lanthanum niobium oxide (La2NbO4) [No. 166] / DFT (r2SCAN) (remark: the magnetic order is undecided) / maximum local moment m_max: 0.06 μB / Js: 0.03 T / absolute spin polarisation at the Fermi level: 73 %
La1 O5 Ru1 Si1 [No. 2] / DFT (r2SCAN) / maximum local moment m_max: 1.00 μB / Js: 0.00 T / ferromagnetic stabilization energy relative to the lowest competing magnetic order: -4 meV per magnetic atom
VCo2Ir [P4/mmm] / DFT (r2SCAN) / maximum local moment m_max: 1.40 μB / Js: 0.42 T / absolute spin polarisation at the Fermi level: 73 %
titanium cobalt copper carbide (Ti8Co2CuC8) [No. 139] / DFT (r2SCAN) / maximum local moment m_max: 1.74 μB / Js: 0.00 T / absolute spin polarisation at the Fermi level: 0.00 % / ferromagnetic stabilization energy relative to the lowest competing magnetic order: -7 meV per magnetic atom
bismuth copper oxide (BiCu3O4) [No. 72] / r2SCAN+rVV10 / maximum local moment m_max: 0.51 μB / Js: 0.00 T / ferromagnetic stabilization energy relative to the lowest competing magnetic order: -74 meV per magnetic atom
tantalum manganese carbide (Ta12Mn12C5) [No. 44] / DFT (r2SCAN) (remark: the magnetic order is undecided) / maximum local moment m_max: 3.38 μB / Js: 0.32 T / absolute spin polarisation at the Fermi level: 27 % / ferromagnetic stabilization energy relative to the lowest competing magnetic order: -75 meV per magnetic atom
intermetallic LaMn2SnBi5 [No. 123] / r2SCAN+rVV10 / maximum local moment m_max: 3.79 μB / Js: 0.00 T / absolute spin polarisation at the Fermi level: 0.00 % / ferromagnetic stabilization energy relative to the lowest competing magnetic order: -211 meV per magnetic atom
chromium iridium silicide (CrIrSi2) [No. 62] / DFT (r2SCAN) / maximum local moment m_max: 3.21 μB / Js: 0.65 T / absolute spin polarisation at the Fermi level: 20 % / ferromagnetic stabilization energy relative to the lowest competing magnetic order: 17 meV per magnetic atom